First-principles data

HSE run on ZnLa3N in R-3c, #167, substitutional F impurity at the N site (FN), 1-in-6 replacement (remark: doubtful: it includes the strain energy of another functional's geometry) finished: substitution energy = -2.15 eV
r²SCAN run on Be2CuGaS4 in I-42m, Sn substituting for Ga, 1 in 4 finished: substitution energy = 2.58 eV
HSE run on AuFe2Hf5 in I4/mcm, #140, substitutional Zr impurity at the Hf site (ZrHf) (14-fold site), 1-in-20 replacement finished: substitution energy = 0.09 eV
MACE-MPA-0 (machine-learned potential) run on Al2La3Mg in P4/mmm, #123, substitutional Zn impurity at the Al site (ZnAl), 1-in-8 replacement finished: substitution energy = 0.06 eV